formula, symmetry, case, functional, remark, result
Cu2Sn2As2PSb, P1, -, PET-OMat-S (machine-learned potential), -, incompressibility 58 GPa
ordered Cs0.5Na0.5C, "Pbcm, no. 57", "neutral Na vacancy, 32-atom simulation cell", DFT (r2SCAN), -, average outward movement of the atoms coordinating the defect site 0.200 angstrom; greatest distance moved by any host atom 0.326 angstrom
ordered Cu4Si0.5Ge0.5, "P4/m, no. 83", -, r2SCAN-L, -, density of electronic states g(E) within roughly 0.4 eV on either side of the Fermi level 0.266 states/eV per atom; ΔE_mix vs. C2/m Cu4Ge and C2/m Cu4Si 1.027 meV/atom
SnGeTe3, Ima2, -, DFT (PBEsol), -, lattice constant a 4.178 angstrom; b-axis length 12.49 angstrom; c-axis lattice parameter 11.87 angstrom; ρ_calc 6.159 g/cc; mean distance to the closest neighbouring atom 2.842 angstrom; minimum distance between any two atoms 2.795 angstrom
Ga2Ir3Fe, "P4/mmm, no. 123", "(101) facet, d_slab = 8.5 Å", DFT (r2SCAN), -, net spin moment 0.7 μB per atom
YAg9Bi2, P-1, "neutral Bi vacancy, 36-atom cell", r2SCAN+SOC, -, density of electronic states g(E) within roughly 0.4 eV on either side of the Fermi level 0.393 states/eV per atom
EuIrSn2, Cmcm, "(010) surface, 5.5 Å film", HISS, doubtful: it includes the strain energy of another functional's geometry, specific surface energy 0.8 J/m2
Al4N2PAs, "P3m1, no. 156", "(11-20) facet, d_slab = 3.5 Å", DFT (r2SCAN), -, mean distance to the closest neighbouring atom 1.982 angstrom; distance between the top and bottom atomic planes of the slab 2.946 angstrom; minimum distance between any two atoms 1.779 angstrom
Ni5Pt4Fe3Mn, "Cm, no. 8", -, DFT (r2SCAN), -, net spin moment 1.4 μB per atom
ZnCd6MgS8, "P-42m, no. 111", "neutral Mg-on-Cd antisite defect (site 1 of 3), relative to the pure elements, supercell of 32 atoms", WC, doubtful: it includes the strain energy of another functional's geometry, energy of formation -1.6 eV
CuNiRu2, "P4/mmm, no. 123", "Mn dopant on a Cu site, substitution level 1/9", DFT (r2SCAN), "doubtful: the cells may be in different spin or electronic states, so their differences needn't come from the stated change", total spin magnetic moment of the cell 4.463 μ_B
LiVSi2O6, C2/c, "(110) surface, 12.5 Å film", DFT (PBEsol), -, specific surface energy 0.9 J/m2
WNbS4, "Cm, no. 8", "Ta dopant on a Nb site (site 1 of 2), substitution level 1/6", r2SCAN+D3(BJ), -, lattice constant a 5.624 angstrom; b-axis length 3.247 angstrom; c-axis lattice parameter 24.41 angstrom; mean dopant-site bond length (CN = 6) 2.445 angstrom; lattice volume change on a per-atom basis 0.065 %
Ta4Cr3, P6/mmm, "neutral Cr vacancy, 28-atom cell", DFT (r2SCAN), -, average outward movement of the atoms coordinating the defect site -0.018 angstrom; greatest distance moved by any host atom 0.093 angstrom
Pb5STe3Se, "Imm2, no. 44", -, hybrid DFT (HSE06), -, volume 32 Å³/atom
SnNiSb, "R-3m, no. 166", "(0001) facet, d_slab = 14.1 Å", MACE-MPA-0 (machine-learned potential), -, specific surface energy 0.4 J/m2